Calculations on Ge3 N8 Si3 [C2] (uniaxially strained by +0.8% along [001]) with MACE-MPA-0 (machine-learned potential) yield a cell volume per atom of 10.7 A^3/atom. With DFT-LDA, we obtain for Bi1 Ge1 In1 Te4 [I4̄m2] a cell volume per atom of 30.7 A^3/atom.